DFT results

A Cl atom (bonded to Ta; Cl-Ta 2.35 Å) of intact adsorbed TaCl5 on non-crystalline InGaZnO₄ carrying 6.9 OH per nm² of surface (adsorption density 0.86 nm⁻²) was studied in r2SCAN on r2SCAN+rVV10 geometries (remark: one small patch, and a learned potential made the glass; the surface is metastable, as it has a lower form; at best metastable, as a reacted form is lower; a bond of the surface opens), where its Bader charge of Cl (ground state) equals -0.57 e, its Bader charge of Cl (with the core hole, counting its charge) equals 0.09 e and its adsorbate's gain of Bader electrons with the core hole (which overstates the charge transfer) equals 0.27.

the isolated neutral As–I diatomic system (state: lowest found, energy reference: free atoms) was studied in scalar-relativistic LDA (remark: not checked against measurements), where its interaction energy (1.3 Å apart) equals 57.72 eV, its interaction energy (1.4 Å apart) equals 38.08 eV, its interaction energy (1.5 Å apart) equals 24.51 eV, its interaction energy (1.6 Å apart) equals 15.11 eV, its interaction energy (1.8 Å apart) equals 4.230 eV and its interaction energy (2 Å apart) equals -0.683 eV.

Within scalar-relativistic PBE0, the isolated neutral H–In diatomic system (state: lowest found, energy reference: free atoms) (remark: not checked against measurements) is found to have an interaction energy (0.6 Å apart) of 64.55 eV, an interaction energy (0.7 Å apart) of 38.84 eV, an interaction energy (0.8 Å apart) of 24.03 eV, an interaction energy (0.9 Å apart) of 14.68 eV, an interaction energy (1 Å apart) of 8.584 eV and an interaction energy (1.1 Å apart) of 4.529 eV.

the tetragonal (P42/nmc) phase of Hf₀.₅Zr₀.₅O₂ doped with Al on 6.25% of cation sites, with 1.56% of the O sites vacant for charge compensation (in-plane lattice fixed to the polar phase's (111) plane at +2% biaxial strain, most stable orientation of this phase, one Hf₁₅Zr₁₅Al₂O₆₃ special quasirandom structure) was studied in PBEsol (remark: not checked against measurements; the tetragonal cell is distorted, and is tetragonal only on average), where its shortest edge of the pseudocubic cell equals 5.068 Å, its middle edge of the pseudocubic cell equals 5.073 Å and its longest edge of the pseudocubic cell equals 5.204 Å.

Within r2SCAN on HSE06 geometries, N on O's site in wurtzite ZnO [P63mc] (charge +1, spin 1, about C1 symmetry) (remark: such values missed their lab check; this charge is never the stable one; not corrected for spin contamination) is found to have a zero-field splitting D (spin-spin part only) of 23505 MHz and a size of the zero-field splitting E (spin-spin part only) of 850 MHz.

Within optB88-vdW//rev-vdW-DF2, SiClOCH₃/TaSi₂(10-12) (Si-terminated) (remark: the same calculation in rev-vdW-DF2 missed its lab check) is found to have a formation energy (against CH4(g), H2O(g), SiH4(g), HCl(g) and H2(g)) of -1.30 eV.

Within HSE06 ΔSCF on r2SCAN+rVV10 geometries, a C atom (bonded to 3 H and C; one of 4 alike) of intact adsorbed Zr(NEtMe)4 on α-Al₂O₃ (0001) (hydroxylated, bridging OH: 15.3 nm⁻²) (adsorption density 0.73 nm⁻²) (remark: its lab check passed, but had no case like this) is found to have a core-level C 1s binding energy (from the vacuum level of the adsorbate-free surface, calibrated to one measured line) of 289.02 eV.

The reaction MoO2Cl2 → MoO2Cl* + Cl* at a full inhibitor layer of 1-hexyne (bound by BuCCH → C6H9* + ½ H2; 5.9 per nm²), less one molecule per cell, on clean Mo(110) surface (1.54 nm² surface unit cell, gas-phase pressure of 10 Pa) was studied in transition-state theory on r2SCAN+rVV10 (remark: not checked against measurements; from a constrained structure, not a true saddle; the rate leaves out the wait in a deeper state, so may be far too fast; the top may be a constrained point on the way into the layer; with estimated vibrations), where its log10 of the prefactor of the reaction from the adsorbed state in s⁻¹ (400 °C) equals 12.2 and its log10 of the rate constant of the reaction from the adsorbed state in s⁻¹ (400 °C) equals 7.7.